DFT results

PbZnTe₂ [P6₃mc]
functional: DFT (PBE)
hole effective mass (harmonic mean over directions): 0.446 m_0

AlBN₂ [P3m1], under biaxial strain of -1% in the (0001) plane
functional: DFT (PBEsol)
E_strain: 3.220 meV per atom
avg. in-plane stress (+ = tension): -6.162 GPa

Pb₂HfTiO₆ [P4/mmm], P = 9 GPa
functional: DFT (PBEsol)
hole effective mass (harmonic mean over directions): 0.399 m_0

TaNb₃VN₅ [R3m], P = 4 GPa
functional: MACE-MPA-0 (machine-learned potential)
average volume per atom: 10.4 Å³ per atom

BiSb [P2/m]
functional: PBE+D4
formation enthalpy: 0.01 eV/atom

MgCd₂MnS₄ [Pm], applied [100]–[001] shear of +5.4%
functional: DFT (PBE)
largest single-site spin moment (m_max): 4.193 μ_B

K₄SbTaO₆ [P3], -3% [0001] uniaxial strain
functional: DFT (PBE)
average Poisson strain: 0.077 %

Pt₂Ni₂GeSi₃ [Pm], +0.75% [100] uniaxial strain
functional: DFT (PBE)
cell length a: 5.493 angstrom
cell length b: 3.492 angstrom
unit cell dimension c: 5.931 angstrom
theoretical density: 9.700 g/cc
mean nearest-neighbour (NN) spacing: 2.350 angstrom
shortest center-to-vertex distance in the Ni coordination polyhedron: 2.323 angstrom

MgHf₂O₅ [Cmcm], +2.25% [001] uniaxial strain
functional: DFT (PBEsol)
E_strain: 4.113 meV per atom
uniaxial stress (tension positive): 4.728 GPa

CoZnO₂ [P3m1], P3m1 chemical order, 33% hetero-pairs
functional: SCAN
largest single-site spin moment (m_max): 2.632 μ_B

Ta₂O₅ [Cmmm], under biaxial strain of -1% in the (100) plane
functional: HSE06@PBE
computed energy gap: 3.97 eV
experimental value: unstrained Ta2O5 (phase not stated): band gap 3.9 eV

Ga₈TeSe₇ [P3m1], under biaxial strain of -2.4% in the (0001) plane
functional: PBE+D3(BJ)
average electron effective mass: 0.34 m_0

MgZnGe2O6 [R3]
functional: SevenNet-l3i5 (machine-learned potential)
C44: 47.21 GPa
Voigt-Reuss-Hill Poisson ratio ν_VRH: 0.309
speed of sound (longitudinal, polycrystalline): 6.888 km s⁻¹
polycrystalline shear wave velocity: 3.623 km s⁻¹
Θ_D (elastic): 555.8 K

TaNbN₂ [P3m1]
functional: DFT (LDA)
electronic density of states near the Fermi level (within about 0.2 eV): 0.257 states/eV per atom
average Fermi velocity: 3.211 10⁵ m/s

ScVBC [Pmmn]
functional: DFT (PBE)
average volume per atom: 11.4 Å³ per atom

Sb3N5 [Cmcm], -1.2% uniaxial strain along [001]
functional: DFT (PBEsol)
E_strain: 1.708 meV per atom
uniaxial stress (tension positive): -3.259 GPa

Ge₃Sc₂Se₃Te₃ [C2/m], uniaxial ε_[001] = +1.6%, ε_⊥ = 0
functional: PET-OMat-S (machine-learned potential)
E_strain: 1.698 meV per atom
uniaxial stress (tension positive): 1.287 GPa

B2 PtAl [Pm-3m], -1.5% biaxial strain in the (001) plane
functional: MEAM (force field)
lowest optical-branch frequency at the BZ center (negative for an imaginary mode): 354.7 cm⁻¹

CdI2-type MgI₂, under biaxial strain of -0.8% in the (0001) plane
functional: rVV10
remark: without LO-TO splitting
highest-frequency Γ mode without LO–TO splitting: 253 cm⁻¹

Ti2NbTa2C5 [R3m], -2.25% uniaxial strain along [0001]
functional: DFT (r2SCAN)
average volume per atom: 10.7 Å³ per atom

LaAuAl3 [I4mm]
functional: DFT (r2SCAN)
electronic density of states near the Fermi level (within about 0.2 eV): 0.243 states/eV per atom

Nb₂WMoS₈ [P3m1]
functional: GFN1-xTB (tight binding)
remark: doubtful: it relaxed to a cell whose proportions differ from the given one's by over 8%
electronic density of states near the Fermi level (within about 0.4 eV): 0.478 states/eV per atom

Ge₂SiN₄ [Pm], +2% [010] uniaxial strain
functional: PET-OMAD-S (machine-learned potential)
E_strain: 5.332 meV per atom
uniaxial stress (tension positive): 7.325 GPa

Sc₂GaAlS₆ [R3], -2% [0001] uniaxial strain
functional: DFT (PBEsol)
cell length a: 6.328 angstrom
unit cell dimension c: 16.45 angstrom
theoretical density: 3.310 g/cc
mean nearest-neighbour (NN) spacing: 2.406 angstrom
shortest center-to-vertex distance in the Ga coordination polyhedron: 2.378 angstrom
first-shell Ga bond distance (max.): 2.606 angstrom

Sn₂S₃Te [P3m1], in the Mo₂S₃Te lattice
functional: DFT (LDA)
electronic density of states near the Fermi level (within about 0.2 eV): 0.315 states/eV per atom

ZnFe₂S₄ [Fd3̄m]
functional: DFT (PBEsol)
theoretical density: 4.713 g/cc
mean nearest-neighbour (NN) spacing: 2.257 angstrom
cell length a: 9.512 angstrom
mean Fe-site bond distance (CN = 6): 2.251 angstrom

BaTlSiH [P3m1]
functional: DFT (PBEsol)
lowest optical-branch frequency at the BZ center (negative for an imaginary mode): 82.58 cm⁻¹

half-Heusler ZrNiSn, under biaxial strain of -1% in the (001) plane
functional: PET-MAD-S 1.6 (machine-learned potential)
lowest optical-branch frequency at the BZ center (negative for an imaginary mode): 191.8 cm⁻¹

FeCoPt [C2/m], under biaxial strain of +3% in the (100) plane
functional: DFT (PBEsol)
electronic density of states near the Fermi level (within about 0.2 eV): 0.967 states/eV per atom
spin polarization ratio near the Fermi energy: -65.46 %
largest single-site spin moment (m_max): 2.788 μ_B
avg. in-plane stress (+ = tension): 10.64 GPa

HfZrS₄ [P3̄m1], under biaxial strain of +1.2% in the (0001) plane
functional: PBE+D3(BJ)
hole effective mass (harmonic mean over directions): 0.665 m_0
E_strain: 2.998 meV per atom
avg. in-plane stress (+ = tension): 1.906 GPa

ScTl₃C₃ [P6₃/mmc]
functional: DFT (PBE)
incompressibility: 73 GPa

HfTaAlC [P-3m1], P-3m1 order with 0% unlike pairs
functional: PET-OMAD-S (machine-learned potential)
average volume per atom: 15.2 Å³ per atom